First-principles data

WSi2(001) [I4/mmm] on top of MgO(100) [Fm-3m]; r2SCAN+rVV10 with HSE06 band edges (remark: this method failed a lab check: a barrier's change between two metals on one substrate); Schottky barrier Φn: 3.04 eV; Schottky barrier Φp: 3.65 eV
W5Si3(101) [I4/mcm] on top of SiO2(10-10) [P3221], coincidence cell 3; r2SCAN+rVV10 with HSE06 band edges (remark: this method failed a lab check: a barrier's change between two metals on one substrate); Schottky barrier Φn: 3.35 eV; Schottky barrier Φp: 4.51 eV
TaIr3(110) [Pm-3m] on top of Bi2O2Se(103) [I4/mmm]; r2SCAN+rVV10 with HSE06 band edges (remark: this method failed a lab check: a barrier's change between two metals on one substrate); Schottky barrier Φn: -0.193 eV; Schottky barrier Φp: 1.14 eV
Ti4O5(100) [I4/m] on top of BPO4(100) [I-4]; r2SCAN+rVV10 with HSE06 band edges (remark: this method failed a lab check: a barrier's change between two metals on one substrate); Schottky barrier Φn: 3.89 eV; Schottky barrier Φp: 5.75 eV
Hf(10-10) [P63/mmc] on top of Ag2BaSnS4(010) [I222]; r2SCAN+rVV10 with HSE06 band edges (remark: this method failed a lab check: a barrier's change between two metals on one substrate); Schottky barrier Φn: 0.542 eV; Schottky barrier Φp: 0.778 eV
Ti2C(100) [Fd-3m] on top of Cu2HgSiTe4(001) [I-42m]; r2SCAN+rVV10 with HSE06 band edges (remark: this method failed a lab check: a barrier's change between two metals on one substrate); Schottky barrier Φn: 0.273 eV; Schottky barrier Φp: 0.420 eV
LaPd3(100) [Pm-3m] on top of Te(10-10) [P3121]; r2SCAN+rVV10 with HSE06 band edges (remark: this method failed a lab check: a barrier's change between two metals on one substrate); Schottky barrier Φn: 0.379 eV; Schottky barrier Φp: 0.0326 eV
Pm-3m ErMg(111) on P-3m1 ThCu2P2(0001); r2SCAN+rVV10 with HSE06 band edges (remark: this method failed a lab check: a barrier's change between two metals on one substrate; 4f levels left out); Schottky barrier Φn: -0.127 eV; Schottky barrier Φp: 0.476 eV
Pm-3m VIr3(110) on Pa-3 ZnSe2(110); r2SCAN+rVV10 with HSE06 band edges (remark: this method failed a lab check: a barrier's change between two metals on one substrate); Schottky barrier Φn: 1.47 eV; Schottky barrier Φp: 0.180 eV
Cu on CdSe(000-1); r2SCAN with HSE06 band edges (remark: this method failed a lab check: a barrier's change between two contacts on one III–V crystal; this method failed a lab check: a barrier's change between two nitrides or other such compounds on Si or Ge); Schottky barrier Φn: -0.148 eV; Schottky barrier Φp: 1.56 eV; vs lab value: Cu on CdSe: Schottky barrier for electrons = 0.33 eV (300 K)
CoSi2(111) [Fm-3m] on top of TiS2(0001) [P-3m1]; r2SCAN+rVV10 with HSE06 band edges (remark: this method failed a lab check: a barrier's change between two metals on one substrate); Schottky barrier Φn: 0.236 eV; Schottky barrier Φp: 0.379 eV
P63/mmc Cd(10-10) on P63/mmc YCuO2(10-10), fit 2; r2SCAN+rVV10 with HSE06 band edges (remark: this method failed a lab check: a barrier's change between two metals on one substrate); Schottky barrier Φn: 1.63 eV; Schottky barrier Φp: 2.30 eV